Calculated properties

Crystal & System & Theory & Remark & Result \\
\hline
oxygen vacancy (V_O) close to the interface between amorphous Al$_2$O$_3$ and amorphous InGaZnO$_4$ & a-InGaZnO$_4$ side, 5.1 Å from interface 2, local coordination 2 In + 2 Zn & HSE06 & one site in one model; one charge is only metastable; the glass itself may hold the carrier; includes a wider rearrangement of the stack; not converged with the cell's size; a lower structure may be missing; this method missed its lab check; includes rebonding & Franck–Condon (vertical) transition level from charge +1 to +2, above E$_v$ of a-InGaZnO$_4$ 1.22 eV; reorganization energy in the final charge state, q = +1 → +2 2.12 eV; mass-weighted atomic displacement on charge capture or emission, ΔQ (+2/+1) 26.4 amu^½ Å \\
near-interfacial V_O in model 2 of an amorphous SiO$_2$/InGaZnO$_4$ bilayer, both layers amorphous & site in the amorphous InGaZnO$_4$ film, 4.2 Å off interface 1, CN = 3 (Ga) & HSE06 & one site in one model; a metastable level; the glass itself may hold the carrier; this method missed its lab check; includes rebonding & Franck–Condon (vertical) transition level from charge +1 to 0, above E$_v$ of a-InGaZnO$_4$ 3.15 eV; reorganization energy in the final charge state, q = +1 → 0 0.97 eV; Franck–Condon (vertical) transition level from charge 0 to +1, above E$_v$ of a-InGaZnO$_4$ 0.78 eV; reorganization energy in the final charge state, q = 0 → +1 1.39 eV; mass-weighted atomic displacement on charge capture or emission, ΔQ (+1/0) 6.2 amu^½ Å \\